First-principles data

When a rearranged form of bare monoclinic HfO2(001), after adsorbing 11.4 HBr per nm² (1.05 nm² cell) is calculated with r2SCAN+rVV10 (remark: a rebuilt layer, which a real surface needn't reach), the vacuum level offset between the modified and unmodified surfaces (modified minus unmodified), referenced to the bulk-like region of the slab is 0.59 eV.
We ran r2SCAN+rVV10//rev-vdW-DF2 on the reaction Ru(cyclo[C(CHCH3)CHCHCHCH])(dmpd)* → Ru(dmpd)* + cyclo[C(CHCH3)CHCHCHCH]* on Ru(10-11) (dmpd: 2,4-dimethylpentadienyl) (remark: the same calculation in rev-vdW-DF2 missed its lab check; close to its periodic image, so may depend on the cell's size; the barrier may be too low, as DFT didn't follow the whole path; the saddle is mainly another motion than the bond's breaking) and found that its activation energy from the adsorbed reactant is 0.41 eV.
When the reaction Mo(PhEt)2* → Mo(cyclo[C(CHCH3)CHCHCHCHCH])(PhEt)* + H* on Mo(110) precovered with 4.6 O per nm² (1.75 nm² cell, PhEt: ethylbenzene) is calculated with r2SCAN+rVV10//rev-vdW-DF2 (remark: the same calculation in rev-vdW-DF2 missed its lab check on clean surfaces' barriers), the activation energy from the adsorbed reactant is 0.24 eV and the coverage-induced shift of the transition-state energy from its clean-surface value, both relative to the gas phase is 0.21 eV.
When the isolated neutral B–Cs diatomic system (lowest-energy state found, zero impact parameter, as a function of c.m. collision energy) is calculated with scalar-relativistic LDA (remark: not checked against measurements), the internuclear separation at closest approach for E = 1 eV is 1.864 Å, the internuclear separation at closest approach for E = 3 eV is 1.704 Å, the internuclear separation at closest approach for E = 10 eV is 1.447 Å, the internuclear separation at closest approach for E = 30 eV is 1.189 Å, the internuclear separation at closest approach for E = 100 eV is 0.891 Å and the internuclear separation at closest approach for E = 300 eV is 0.635 Å.
When the gas-phase reaction HfI4 + Si(OH)2(OSiH3)2 → Hf(OSi(OH)(OSiH3)2)I3 + HI (second reactant: a molecular model of a geminal silanol; surface modeled: silica) is calculated with PBE0-D3(BJ)//ωB97X-D3(BJ) (remark: not checked against measurements; the new group bends back onto the metal, which a surface may not allow), the ΔH_rxn at 298 K is -22.8 kJ/mol.
When the reaction O-SiPh(OMe)2* + H2O → O-SiPh(OH)(OMe)* + MeOH (co-reactant's ligand exchange; following O-H* + SiPh(OMe)3 → O-SiPh(OMe)2* + MeOH; the grafted Si is bonded to one O of the surface) on a-SiO2 with 4.1 OH/nm² (1.45 nm² simulation cell) is calculated with rev-vdW-DF2//r2SCAN+rVV10 (remark: not checked against measurements; one patch of a glass that a learned potential made), the precursor-state adsorption energy before reaction (negative = bound) is -0.57 eV, the energy of the separated products relative to the separated reactants is 0.22 eV, the energy change from the separated reactants to the separated products, at the energetically preferred site found is 0.08 eV, the energy change from separated reactants to products still adsorbed on the surface is -0.06 eV and the energy of desorption of the gaseous product is 0.28 eV.
When the reaction N-H* + Ru(EtCp)2 → N-Ru(EtCp)* + EtCpH (Ru(EtCp)2 = bis(ethylcyclopentadienyl)ruthenium) at a full inhibitor layer of butyltrihydroxysilane (bound by Si(nBu)(OH)3 + NH2* → SiC4H11O3* + NH3; 3.4 per nm²), less one molecule per cell, on amorphous Si3N4 with 4.3 NH2 and 4.3 NH per nm² (1.16 nm² cell) is calculated with optB88-vdW//r2SCAN+rVV10 (remark: not checked against measurements; an unconfirmed saddle; its edge-sharing tetrahedra may be unusually reactive; one patch of a glass that a learned potential made; the reference layer relaxed to a lower form; the slab has a lower form), the transition-state level, with the zero of energy at the separated reactants is 1.96 eV, the activation energy E_a referenced to the adsorbed state is 3.59 eV and the transition-state destabilization by the inhibitor (positive if raised), inhibited minus uninhibited surface at their respective best sites is 0.66 eV.
When SiMe2(OMe)2 adsorbed on hydroxylated α-Al2O3(0001), with 15.3 bridging OH per nm² (molecular adsorption, coverage 0.73 nm⁻²) is calculated with r2SCAN+rVV10 in VASP (remark: not checked against measurements), the adsorption energy (negative if bound) is -0.81 eV.